DFT results

Q: What does r²SCAN give for V14N15 in P-6m2?
A: The K0 is 336 GPa.